Computed values

According to r2SCAN+D3(BJ), V₄I₅Br₃ (Cm) (remark: not the ground state) has a mean distance from I to its 3 nearest neighbours of 2.829 Å and a mean distance from Br to its 3 nearest neighbours of 2.670 Å.